DFT results

With r²SCAN+rVV10, we obtain for amorphous As40Te17Se43 (at.%) (remark: a learned potential made the glass) an average As Born effective charge Z* of 1.47 e, an average Se Born effective charge Z* of -1.28 e and an average Te Born effective charge Z* of -0.29 e.
Calculations on amorphous Ta2O5–SiO2 (78.6 mol% Ta2O5, 21.4 mol% SiO2) with r²SCAN+rVV10 (remark: a learned potential made the glass) yield an average O Born effective charge Z* of -2.42 e, an average Si Born effective charge Z* of 3.90 e and an average Ta Born effective charge Z* of 6.19 e.
With r²SCAN+rVV10, we obtain for amorphous SiO2–B2O3–La2O3–SrO (61.7 mol% SiO2, 13 mol% B2O3, 10.5 mol% La2O3, 14.8 mol% SrO) (remark: a learned potential made the glass) an average B Born effective charge Z* of 2.19 e, an average La Born effective charge Z* of 3.93 e, an average O Born effective charge Z* of -1.79 e, an average Si Born effective charge Z* of 3.22 e and an average Sr Born effective charge Z* of 2.46 e.
With r²SCAN+rVV10, we obtain for amorphous In2O3–ZnO–GeO2 (22 mol% In2O3, 43.9 mol% ZnO, 34.1 mol% GeO2) (remark: a learned potential made the glass) an average Ge Born effective charge Z* of 3.41 e, an average In Born effective charge Z* of 3.24 e, an average O Born effective charge Z* of -1.98 e and an average Zn Born effective charge Z* of 2.17 e.